| compound | system | functional | remark | atomic s spin population ρ_s in the PAW sphere [electrons] | atomic p spin population (PAW sphere) [electrons] | net spin of d character in the atom's projector augmented-wave sphere [electrons] |
|---|---|---|---|---|---|---|
| low-density non-crystalline InGaZnO₄ (mass density 4.75 g/cm³) | Ga atom (neighbours O at 1.81, 1.86, 1.87 and 1.89 Å; nearest metal Zn at 2.94 Å; 4.55 Å from the defect) at an O vacancy holding one H (charge 0; as H on metal; the missing O was bonded to 2 In and 1 Zn; nearest metals In at 2.1 Å, Zn at 2.5 Å, In at 2.5 Å, Zn at 2.6 Å and Zn at 3.7 Å) | HSE06 on r2SCAN geometries | a learned potential made the glass; this form is never the stable one in HSE06 | 0.004 | 0.006 | 0.001 |